bare Cu(111), surface Cu atom (bonded to 9 Cu, and to Si of the adsorbate; level with the adsorbate-free surface's top heavy atom; Cu-Cu 2.49 to 2.59 Å, Cu-adsorbate Si 2.27 Å; one of 2 alike) beside intact adsorbed SiF2, coverage 1.14 per nm² by r2SCAN on r2SCAN+rVV10 geometries → Bader charge of Cu (ground state) -0.17 e, Bader charge of Cu (with the core hole, counting its charge) 0.34 e
OsAl (Pm-3m), Cu migration by the vacancy mechanism, on Os's site, paired with a vacancy of Os by r2SCAN → Bader charge of Cu (at the transition state) -0.62 e, magnetic moment of Cu (at the transition state) 0 μB, relaxation volume (at the transition state) 1.7 Å³, shortest Cu-Al distance (at the transition state) 2.61 Å, shortest Cu-Os distance (at the transition state) 2.91 Å
clean Cu$_{2}$O(111) slab, surface Cu atom (bonded to O, and to O of the adsorbate; 0.6 Å below the adsorbate-free surface's top heavy atom; one of 2 alike) beside reacted hexafluoroacetylacetone (enol) (split into C5HF6O2 (on Cu) and H (on O)), coverage 0.81 per nm² by r2SCAN on r2SCAN+rVV10 geometries (remark: another termination may be more stable; the surface is metastable, as it has a lower form; includes a rearrangement of the slab; other products may be lower) → Bader charge of Cu (ground state) 0.61 e, Bader charge of Cu (with the core hole, counting its charge) 1.17 e, range of the initial-state Cu 2p3/2 shifts over the like atoms (highest less lowest) 0.16 eV
cubic Mo$_{3}$Al intermetallic (Pm$\bar{3}$n), point defect $\mathrm{Cu_{Al}}$ by r2SCAN → Bader charge of Cu -0.49 e, magnetic moment of Cu 0 μB, relaxation volume -2.2 Å³, shortest Cu-Mo distance 2.74 Å